Q: What does HSE06+D3(BJ) give for ordered Hf0.2Ti0.8Se1.6Te0.4 [P-3m1]?
A: The N(E) within ~0.4 eV of E_F is 0.228 states/eV per atom.

Task: estimate the HSE06 result for SrAuAg [P-6m2].
Answer: calculated band gap 0.0 eV

Task: estimate the HISS result for a (010) slab of Ta3O7F [Cmmm] (5.3 Å slab).
Answer: calculated band gap 4.7 eV

Task: estimate the PBEsol result for MnIr4 [I4/m] (remark: not the ground state).
Answer: calculated band gap 0.0 eV

Q: What does HSEsol give for a (001) slab of Zr8Au [I4/mmm] (4.2 Å slab) (remark: doubtful: it includes the strain energy of another functional's geometry)?
A: The surface energy γ is 1.5 J m-2.

Task: estimate the r2SCAN result for a neutral missing Au atom (site 1 of 2) in Pd12Au3Sb [P4/mmm] (32-atom supercell).
Answer: mean outward displacement of first-shell atoms from the defect site -0.058 angstrom and maximum displacement of a host atom from its unrelaxed position 0.092 angstrom

Q: What does r2SCAN give for Cu substituting for Si (site 2 of 3) in HP2-SiS2 (1 out of 12)?
A: The a-axis length is 7.398 angstrom, the lattice parameter b is 7.589 angstrom, the c-axis lattice parameter is 14.94 angstrom, the mean distance between the dopant and its 4 nearest neighbours is 2.232 angstrom and the per-atom volume change ΔV/V_0 is -0.041 %.

Task: estimate the HSE06 result for a (110) slab of Rh4Co [I4/m] (8.3 Å slab) (remark: doubtful).
Answer: WF 4.3 eV

Task: estimate the HSE06 result for a neutral missing Fe atom in BaLa2FeS5 [I4/mcm] (36-atom supercell).
Answer: calculated gap between the highest occupied and lowest unoccupied levels 1.039 eV, cell spin magnetic moment 14 Bohr magnetons and maximum atom-resolved spin moment 3.822 Bohr magnetons

Q: What does PBE0 give for Hg substituting for Zn in BaCaZnS3 [Cmcm] (1 in 6) (remark: doubtful: the step to a band edge, which was taken from another method's bands, may not hold here)?
A: The calculated widest gap in the density of states around E_F is 3.915 eV and the calculated gap between the highest occupied and lowest unoccupied levels is 3.915 eV.

Q: What does PBEsol give for a neutral missing Be atom in RbBe4As3 [P4/mmm] (32 atoms per supercell, pure elements as reference) (remark: doubtful)?
A: The defect formation enthalpy ΔH_f is 0.9 eV.

Q: What does rev-vdW-DF2 give for SnSi3S6 [R3]?
A: The calculated band gap is 0.8 eV.